DFT results

Within r2SCAN, an O atom (neighbours Zn at 1.89 Å (which has 4 O), In at 2.06 Å (5 O), In at 2.11 Å (5 O); H at 2.29 Å; 2.29 Å from the defect) at interstitial H (charge 0; as H on metal; nearest metals In at 2.3 Å, In at 2.5 Å, In at 2.6 Å, Ga at 2.7 Å and In at 2.8 Å) in amorphous InGaZnO4 of low density (4.75 g/cm³) (remark: a learned potential made the glass; the structure isn't a minimum in HSE06; this form is never the stable one in HSE06) is found to have a net s spin on the atom (in its PAW sphere) of 0.006 electrons and a net p spin on the atom (in its PAW sphere) of 0.077 electrons.